{"formula": "Si", "case": "Cl in an interstitial position, defect charge of +1", "xc": "r²SCAN", "remark": "such values missed their lab check; one k-point can split like atoms by about 0.3 eV; the frozen core may make Si's shifts 10 to 20% too large", "Si 2p core-electron binding energy shift ΔCEBE referenced to defect-free bulk (initial-state model, mean of 2 atoms at a distance of 2.1 Å from the defect centre) [eV]": 1.04, "Si 2p core-electron binding energy shift ΔCEBE referenced to defect-free bulk (initial-state model, mean of 2 atoms at a distance of 2.8 Å from the defect centre) [eV]": 0.36, "initial-state Si 2p core-level binding-energy shift relative to the perfect crystal (single atom 3.2 Å from the defect center, lower value of the 2 inequivalent sites at that distance) [eV]": 0.29, "initial-state chemical shift of the silicon 2p binding energy, referenced to the perfect lattice, for the atom with the higher value of 2 distinct kinds lying 3.2 Å from the centre of the defect [eV]": 0.38, "initial-state Si 2p core-level binding-energy shift relative to the perfect crystal (single atom 3.3 Å from the defect center, lower value of the 2 inequivalent sites at that distance) [eV]": 0.30, "initial-state chemical shift of the silicon 2p binding energy, referenced to the perfect lattice, for the atom with the higher value of 2 distinct kinds lying 3.3 Å from the centre of the defect [eV]": 0.38}